Simulation summary

Measurements on Si (Fd-3m) find a smallest direct gap of 3.4 eV (300 K). DFT-r2SCAN gives silicon (Si) a calculated Eg^dir of 2.757 eV.
DFT-r2SCAN gives tetragonal AlIn₂As₃ (I4̄m2) a calculated Eg^dir of 0.785 eV.
In the lab, unstrained Al2O3 (α, R-3c) shows a band gap of 8.8 eV (300 K). HSE06@PBE predicts that rhombohedral alumina (Al₂O₃) (R3m) (uniaxially strained by +2.4% along [0001]) has a calculated Eg^dir of 5.676 eV.
In experiments on unstrained WO3 (P21/c), the smallest direct gap is 3.5 eV (direct optical gap, photoelectrochemical). GW (G0W0 from PBEsol) gives ReO3-type tungsten trioxide (uniaxially strained by +1.2% along [111]) a calculated Eg^dir of 2.229 eV.